CuInHfO4 in Pmc21, orthorhombic, Hf-site Zr (Zr_Hf), 1 in 4 | WC | density of states within about 0.4 eV of the Fermi energy 0.202 states/eV per atom